Computed values

| crystal | symmetry | system | method | ZPL position for electron capture by a center of charge +2 [eV] | relaxation energy for electron capture in charge state +2 [eV] | average phonon energy ⟨ħω⟩ for electron trapping at a defect of charge +2 [meV] | lower bound on the Huang–Rhys factor S for electron capture in charge state +2 | classical barrier for nonradiative electron capture in the +2 charge state [eV] | Eem (radiative e⁻ capture, initial charge +2) [eV] |
|---|---|---|---|---|---|---|---|---|---|
| InAlP2 | P-4m2, No. 115 | phosphorus on the aluminum site (P_Al) | HSE | 1.17 | 0.33 | 34 | 9.6 | 0.55 | 0.85 |